Within ωB97X-D3(BJ), the oxidative addition reaction Ni(CO)₃ + HI → NiHI(CO)₃ in the gas phase is found to have a Hirshfeld charge on the Ni in the first reactant of -0.04 e, a I-H distance (reacting bond in the second reactant) of 1.61 Å, a I-H Mayer bond order (reacting bond in the second reactant) of 0.99 and a Hirshfeld charge on the I in the second reactant of -0.06 e.

the oxidative addition reaction NiCl₂ + SiH₄ → NiH(SiH₃)Cl₂ in the gas phase was studied in ωB97X-D3(BJ), where its Hirshfeld charge on the Ni in the first reactant equals 0.41 e, its Si-H distance (reacting bond in the second reactant) equals 1.48 Å, its Si-H Mayer bond order (reacting bond in the second reactant) equals 0.96 and its Hirshfeld charge on the Si in the second reactant equals 0.29 e.

the gas-phase oxidative addition Ni(CO)3 + Si2H6 → Ni(SiH3)2(CO)3 was studied in ωB97X-D3(BJ), where its Hirshfeld charge on the Ni in the first reactant equals -0.04 e, its Si-Si distance (reacting bond in the second reactant) equals 2.33 Å, its Si-Si Mayer bond order (reacting bond in the second reactant) equals 0.95 and its Hirshfeld charge on the Si at the reaction site in the second reactant equals 0.2 e.